{"compound": "SrSi₄O₉", "space_group": "P6̄c2, No. 188", "method": "M05-2X", "calculated band gap Eg [eV]": 9.33}
{"compound": "hexagonal WO₃", "space_group": "P6/mmm, No. 191", "system": "(112̄0) plane strained biaxially by +2%", "method": "DFT-HSE06", "calculated band gap Eg [eV]": 1.60, "lab value": "WO3 (hexagonal, P6/mmm): optical gap 3.17 eV (nanostructure, hydrothermal nanosheet film grown with 20% ethanol, UV-Vis Tauc plot)"}